Simulation summary

According to DFT-r2SCAN, FeTeS (Pmn21) has a centroid of the Fe-projected phonon DOS of 252 1/cm, a centroid of the Te-projected phonon DOS of 158 1/cm and a centroid of the S-projected phonon DOS of 290 1/cm.

According to DFT-r2SCAN, SrB2S4 (Cccm) has a centroid of the Sr-projected phonon DOS of 108 1/cm, a centroid of the B-projected phonon DOS of 598 1/cm and a centroid of the S-projected phonon DOS of 278 1/cm.

According to r2SCAN+rVV10, InSnTe (R-3m) (remark: Its ground state's k-mesh showed a far wider gap than its calculated bands have, so these runs had an insulator's smearing and k-points, and their numbers may be far off) has a centroid of the In-projected phonon DOS of 108 1/cm, a centroid of the Sn-projected phonon DOS of 129 1/cm and a centroid of the Te-projected phonon DOS of 95 1/cm.

At the DFT-r2SCAN level, GaPSeS₃ (P1, triclinic) shows a centroid of the Ga-projected phonon DOS of 174 1/cm, a centroid of the P-projected phonon DOS of 397 1/cm, a centroid of the Se-projected phonon DOS of 145 1/cm and a centroid of the S-projected phonon DOS of 252 1/cm.

At the r2SCAN+U level, CuNiFeF6 (P42nm) shows a DOS-weighted average phonon frequency ωav of 262 1/cm, a Debye temperature from the first moment of the phonon density of states of 502 K, a max. phononic bandgap width of 0 1/cm, a zero-point vibrational energy of 48.6 meV per atom and a specific heat capacity at constant volume cV (T = 298 K) of 0.662 J/g·K.

At the r2SCAN+U level, RhCoSr₃O₆ (C2/c, monoclinic) shows a centroid of the Sr-projected phonon DOS of 148 1/cm, a centroid of the Co-projected phonon DOS of 161 1/cm, a centroid of the Rh-projected phonon DOS of 259 1/cm and a centroid of the O-projected phonon DOS of 384 1/cm.

At the DFT-r2SCAN level, ZrRh₂Ba₃O₉ (P6₃/mmc, hexagonal) shows a DOS-weighted average phonon frequency ωav of 300 1/cm, a Debye temperature from the first moment of the phonon density of states of 575 K, a max. phononic bandgap width of 161 1/cm, a zero-point vibrational energy of 55.8 meV per atom and a specific heat capacity at constant volume cV (T = 298 K) of 0.359 J/g·K.

According to r2SCAN+rVV10, MgCaBaP₂ (Cmc2₁, orthorhombic) has a centroid of the Ba-projected phonon DOS of 82 1/cm, a centroid of the Ca-projected phonon DOS of 181 1/cm, a centroid of the Mg-projected phonon DOS of 249 1/cm and a centroid of the P-projected phonon DOS of 221 1/cm.

According to DFT-r2SCAN, reznitskyite (VMgCaO₄F) has a centroid of the Ca-projected phonon DOS of 183 1/cm, a centroid of the Mg-projected phonon DOS of 337 1/cm, a centroid of the V-projected phonon DOS of 428 1/cm, a centroid of the O-projected phonon DOS of 437 1/cm and a centroid of the F-projected phonon DOS of 326 1/cm.

At the r2SCAN+U level, ScGaCr2O6 (R3) shows a centroid of the Sc-projected phonon DOS of 291 1/cm, a centroid of the Ga-projected phonon DOS of 226 1/cm, a centroid of the Cr-projected phonon DOS of 319 1/cm and a centroid of the O-projected phonon DOS of 473 1/cm.

At the r2SCAN+rVV10 level, RuOCl₂ (Immm, orthorhombic) shows a centroid of the Ru-projected phonon DOS of 221 1/cm, a centroid of the O-projected phonon DOS of 500 1/cm and a centroid of the Cl-projected phonon DOS of 222 1/cm.

According to r2SCAN+rVV10, GaNaK₂P₂ (Ibam, orthorhombic) has a centroid of the K-projected phonon DOS of 110 1/cm, a centroid of the Na-projected phonon DOS of 186 1/cm, a centroid of the Ga-projected phonon DOS of 159 1/cm and a centroid of the P-projected phonon DOS of 224 1/cm.

According to r2SCAN+rVV10, Ga₂MgTe₂Se₂ (P1, triclinic) has a centroid of the Mg-projected phonon DOS of 236 1/cm, a centroid of the Ga-projected phonon DOS of 169 1/cm, a centroid of the Te-projected phonon DOS of 107 1/cm and a centroid of the Se-projected phonon DOS of 142 1/cm.

According to DFT-r2SCAN, Fe₂La₂S₅ (Cmc2₁, orthorhombic) has a DOS-weighted average phonon frequency ωav of 180 1/cm, a Debye temperature from the first moment of the phonon density of states of 346 K, a max. phononic bandgap width of 10 1/cm, a zero-point vibrational energy of 33.6 meV per atom and a specific heat capacity at constant volume cV (T = 298 K) of 0.379 J/g·K.

According to r2SCAN+rVV10, SnSeS (P63mc) has a centroid of the Sn-projected phonon DOS of 136 1/cm, a centroid of the Se-projected phonon DOS of 147 1/cm and a centroid of the S-projected phonon DOS of 232 1/cm.

According to DFT-r2SCAN, YCe₃La₄N₈ (R3̄m, rhombohedral) has a centroid of the La-projected phonon DOS of 124 1/cm, a centroid of the Ce-projected phonon DOS of 136 1/cm, a centroid of the Y-projected phonon DOS of 162 1/cm and a centroid of the N-projected phonon DOS of 284 1/cm.

At the r2SCAN+rVV10 level, CuAu-ordered copper indium selenide shows a centroid of the Cu-projected phonon DOS of 117 1/cm, a centroid of the In-projected phonon DOS of 122 1/cm and a centroid of the Se-projected phonon DOS of 156 1/cm.

At the r2SCAN+rVV10 level, MgCu₂SiTe₃S (Cm, monoclinic) shows a centroid of the Cu-projected phonon DOS of 121 1/cm, a centroid of the Mg-projected phonon DOS of 226 1/cm, a centroid of the Si-projected phonon DOS of 328 1/cm, a centroid of the Te-projected phonon DOS of 114 1/cm and a centroid of the S-projected phonon DOS of 261 1/cm.

According to r2SCAN+U, CrInMnO₄ (Imma, orthorhombic) has a centroid of the Mn-projected phonon DOS of 196 1/cm, a centroid of the In-projected phonon DOS of 182 1/cm, a centroid of the Cr-projected phonon DOS of 309 1/cm and a centroid of the O-projected phonon DOS of 446 1/cm.

According to r2SCAN+rVV10, C₆H₆CuN₅ (Pmmn, orthorhombic) has a centroid of the Cu-projected phonon DOS of 131 1/cm, a centroid of the C-projected phonon DOS of 768 1/cm, a centroid of the N-projected phonon DOS of 568 1/cm and a centroid of the H-projected phonon DOS of 1593 1/cm.

At the r2SCAN+U level, Sn₂NiBa₃O₉ (P3̄m1, trigonal) shows a centroid of the Ba-projected phonon DOS of 112 1/cm, a centroid of the Ni-projected phonon DOS of 249 1/cm, a centroid of the Sn-projected phonon DOS of 199 1/cm and a centroid of the O-projected phonon DOS of 336 1/cm.

At the DFT-r2SCAN level, AlMnFe₂ (I4mm, tetragonal) shows a centroid of the Fe-projected phonon DOS of 183 1/cm, a centroid of the Mn-projected phonon DOS of 201 1/cm and a centroid of the Al-projected phonon DOS of 294 1/cm.

According to r2SCAN+U, TaFeLaCaO₆ (Pc, monoclinic) has a centroid of the Ca-projected phonon DOS of 196 1/cm, a centroid of the La-projected phonon DOS of 130 1/cm, a centroid of the Fe-projected phonon DOS of 207 1/cm, a centroid of the Ta-projected phonon DOS of 179 1/cm and a centroid of the O-projected phonon DOS of 402 1/cm.

According to DFT-r2SCAN, SnIn₃O₆ (R3̄, rhombohedral) has a DOS-weighted average phonon frequency ωav of 288 1/cm, a Debye temperature from the first moment of the phonon density of states of 552 K, a max. phononic bandgap width of 35 1/cm, a zero-point vibrational energy of 53.5 meV per atom and a specific heat capacity at constant volume cV (T = 298 K) of 0.372 J/g·K.

At the DFT-r2SCAN level, CuNa₂P₂O₇ (C2/c, monoclinic) shows a centroid of the Na-projected phonon DOS of 197 1/cm, a centroid of the Cu-projected phonon DOS of 209 1/cm, a centroid of the P-projected phonon DOS of 637 1/cm and a centroid of the O-projected phonon DOS of 518 1/cm.

According to r2SCAN+U, Mn2SiO4 (Pnma) has a centroid of the Mn-projected phonon DOS of 187 1/cm, a centroid of the Si-projected phonon DOS of 576 1/cm and a centroid of the O-projected phonon DOS of 466 1/cm.

According to r2SCAN+rVV10, silver(II) hexafluoroantimonate (AgSb₂F₁₂) (P1̄, triclinic) has a centroid of the Ag-projected phonon DOS of 145 1/cm, a centroid of the Sb-projected phonon DOS of 238 1/cm and a centroid of the F-projected phonon DOS of 320 1/cm.

At the r2SCAN+rVV10 level, BiZnBa₂As (P2₁/m, monoclinic) shows a centroid of the Ba-projected phonon DOS of 78 1/cm, a centroid of the Zn-projected phonon DOS of 131 1/cm, a centroid of the Bi-projected phonon DOS of 65 1/cm and a centroid of the As-projected phonon DOS of 139 1/cm.

According to r2SCAN+U, VZrO₄ (C2/m, monoclinic) has a centroid of the Zr-projected phonon DOS of 232 1/cm, a centroid of the V-projected phonon DOS of 324 1/cm and a centroid of the O-projected phonon DOS of 432 1/cm.

At the DFT-r2SCAN level, ilmenite-type magnesium titanium trioxide shows a centroid of the Mg-projected phonon DOS of 317 1/cm, a centroid of the Ti-projected phonon DOS of 333 1/cm and a centroid of the O-projected phonon DOS of 456 1/cm.

According to DFT-r2SCAN, Ga₇InN₈ (Cm, monoclinic) has a centroid of the In-projected phonon DOS of 179 1/cm, a centroid of the Ga-projected phonon DOS of 237 1/cm and a centroid of the N-projected phonon DOS of 585 1/cm.

According to DFT-r2SCAN, copper aluminum selenide (CuAlSe₂) (R3m, rhombohedral) has a DOS-weighted average phonon frequency ωav of 177 1/cm, a Debye temperature from the first moment of the phonon density of states of 340 K, a max. phononic bandgap width of 85 1/cm, a zero-point vibrational energy of 33.0 meV per atom and a specific heat capacity at constant volume cV (T = 298 K) of 0.371 J/g·K.